Formula	Case	Theory	Remark	Voronoi spin population of the atom [electrons]
c-elemental silicon	interstitial Co, charge 0, spin 1/2, about D3d symmetry, nucleus: Si with 4 Si at 2.35 to 2.36 Å, 3.55 Å from the atom with the most spin, mean of 6 alike	PBEsol on HSE06 geometries	not HSE06's ground state; another electronic state than HSE06's; not a gapped ground state in this method	0.003